[rev-vdW-DF2] BiSbTe3 [P3m1], As substituting for Te (site 6 of 9), 3.7% As: calculated gap between filled and empty levels = 0.000 eV
[PBEsol] delafossite CuInO2 [R-3m], Sn substituting for In, 14.3% Sn: calculated gap between filled and empty levels = 0.000 eV
[SCAN] Si5Sn [Imm2, No. 44], Al incorporated on the Si sublattice (AlSi) (next to 4 Si), dopant: Al, 20%: calculated gap between filled and empty levels = 0.000 eV
[PBE] ordered In0.5Ga0.5N [P3m1, No. 156], Zn incorporated on the Ga sublattice (ZnGa), 1-in-9 replacement: calculated gap between filled and empty levels = 0.000 eV
[r²SCAN+D3(BJ)] tetradymite-type Sb2SeTe2: calculated gap between filled and empty levels = 0.052 eV
[PBE] HfPdSi [Pnma, No. 62], Zr incorporated on the Hf sublattice (ZrHf), dopant: Zr, 12.5%: calculated gap between filled and empty levels = 0.000 eV
[GFN1-xTB (tight binding)] ordered W0.5Mo0.5S2 [P-6m2, No. 187], neutral vacancy on the W sublattice (VW), 24 atoms per supercell (remark: doubtful: it relaxed to a cell whose proportions differ from the given one's by over 8%): calculated gap between filled and empty levels = 0.145 eV
[PBE] Ce2S6Zr [P-3m1, No. 164], Y incorporated on the Ce sublattice (YCe), 1-in-8 replacement: calculated gap between filled and empty levels = 0.000 eV
[LDA] NbO5V [Cm, No. 8], Hf incorporated on the Nb sublattice (Hf_Nb), 1-in-4 replacement: calculated gap between filled and empty levels = 0.117 eV
[PBE] Co2NbS2Sb [Pmn2_1, No. 31]: calculated gap between filled and empty levels = 0.145 eV
[PBEsol] BiIn5Sb4 [Imm2, No. 44], Se incorporated on the Sb sublattice (SeSb) (site 2 of 2), dopant: Se, 25%: calculated gap between filled and empty levels = 0.000 eV
[revPBE+D3(BJ)] Sb2Te3 [R-3m, No. 166], Pb incorporated on the Sb sublattice (PbSb), -1% biaxial strain in the (0001) plane, 1/14 doping: calculated gap between filled and empty levels = 0.000 eV